Computed values

Calculations on AgCuSb2 in Amm2 with DFT-HSE06 yield a near-Fermi-level density of states (DOS, window half-width ≈ 0.2 eV) of 0.335 states/eV per atom and a Fermi velocity averaged over the Fermi surface of 8.122 10⁵ m/s. With TM, we obtain for rhombohedral In2Sb2S3Te3 in R-3m, no. 166 (remark: doubtful) a near-Fermi-level density of states (DOS, window half-width ≈ 0.2 eV) of 0.242 states/eV per atom.